Computed values

Formula; Symmetry; System; Method; Single-atom helium binding energy in the host [eV]; Partial atomic volume of a single added He atom [Å³]; Total magnetic moment of the cell with one extra He atom relative to the pristine cell [Bohr magnetons]
C3 N3 Y2 Zr4; P-3m1, no. 164; interstitial He atom (He_i); r²SCAN; -2.65; 4.1; 0.00
Ge3 Nb2 Ti3; C2/m, no. 12; interstitial He atom (He_i); r²SCAN; -2.05; 4.8; 0.00